Within r2SCAN+U, KBaPuBr6 (P42nm) is found to have an absolute local spin moment on Pu including SOC of 4.66 Bohr magnetons and a total spin magnetic moment with spin-orbit coupling of 4.86 μB per formula unit.
Within DFT (r2SCAN), PdInSn (Fmmm) is found to have a resistivity × MFP, worst axis of 14.2 ×10⁻¹⁶ Ω m².
orthorhombic La2 Pt3 (Cmce) was studied in DFT (r2SCAN), where its resistivity × MFP, worst axis equals 43.0 ×10⁻¹⁶ Ω m².
Within r2SCAN+rVV10, C9H11AlO2Se (P-1) is found to have a G of 4.7 GPa, a Young's modulus of 12.2 GPa, a Poisson's coefficient ν of 0.30, a calculated density of 1.68 g/cc, a bulk modulus of 9.8 GPa and a universal anisotropy index A^U of 2.5.
Within r2SCAN+U, triclinic Li2 Mo2 Np1 O10 (P-1) is found to have a Np 6d orbital occupancy per atom of 1.6, a normalized first moment of the occupied Np 6d projected density of states about the VBM of -3.34 eV, a Np 5f orbital occupancy per atom of 3.7, a normalized first moment of the occupied Np 5f projected density of states about the VBM of -1.38 eV, a Mo 4d orbital occupancy per atom of 3.3 and a normalized first moment of the occupied Mo 4d projected density of states about the VBM of -3.79 eV.
Within DFT (r2SCAN), Y2CuZn (P4/mmm) is found to have a wavelength at the reflectance minimum of 410 nm and a reflectance R(λ_dip) of 38 %.
triclinic Nb4 Ti1 V1 (P-1) was studied in DFT (r2SCAN), where its 3d-projected local density of states at the Fermi level per eV per titanium atom equals 1.23, its 4d-projected local density of states at the Fermi level per eV per niobium atom equals 1.10 and its 3d-projected local density of states at the Fermi level per eV per vanadium atom equals 1.19.
monoclinic Na2 Sr1 Te4 Th1 (P2/m) was studied in r2SCAN+rVV10, where its E_hull equals 21 meV per atom, its cohesive energy (E_coh) equals 4.08 eV atom⁻¹, its calculated density equals 5.35 g/cc and its SOC-corrected formation energy equals -1.500 eV atom⁻¹.
monoclinic Ce2 K3 Pu1 Te6 (C2/m) was studied in r2SCAN+rVV10, where its theoretical minimum direct band gap equals 0.45 eV and its theoretical fundamental gap including spin–orbit effects equals 0.52 eV.
monoclinic La1 O7 Ti3 (P2_1/m) was studied in r2SCAN+U, where its K/μ equals 2.02, its speed of longitudinal sound waves equals 7.12 km/s, its shear-wave speed c_s equals 3.89 km/s, its average elastic wave velocity v_m equals 4.33 km/s, its Debye temperature T_D equals 563 K and its minimum lattice contribution to the thermal conductivity equals 1.6 W/mK.
orthorhombic Cd1 Cs1 Te3 Tm1 (Cmcm) was studied in r2SCAN+rVV10, where its distance between the nearest cadmium and tellurium atoms equals 2.78 angstrom, its distance between the nearest thulium and tellurium atoms equals 3.08 angstrom and its distance between the nearest cesium and tellurium atoms equals 3.82 angstrom.
Within r2SCAN+rVV10 shifted to the HSE06 gap, monoclinic C7H13Cl2N3O2 (P2_1) is found to have a n_∞ of 1.65, an ε_inf of 2.73, a refractive index n (λ = 589 nm) of 1.67, a birefringence Δn at long wavelengths of 0.166, a birefringence (λ = 589 nm) of 0.177 and a constringence of 45.
Within r2SCAN shifted to the HSE06 gap, Ba3GdIrO6 (R-3c) is found to have an ordinary index n_o at 589 nm (E ⊥ c) of 2.17 and a real part of the refractive index for E ∥ c at 589 nm of 2.33.
orthorhombic Ag1 Ca2 Ga1 (Amm2) was studied in DFT (r2SCAN), where its distance between the nearest silver and gallium atoms equals 2.76 angstrom, its distance between the nearest calcium and silver atoms equals 3.06 angstrom and its distance between the nearest calcium and gallium atoms equals 3.12 angstrom.
Within DFT (r2SCAN), the 193Ir Mössbauer spectrum of Ti2IrPdCu2Al2 (P-4m2) is found to have an Ir isomer shift relative to Ir metal of 1.44 mm/s.
Within DFT (r2SCAN), hexagonal Ag3 Mg13 (P-6m2) is found to have a g(E_F) of 0.29 per eV per atom.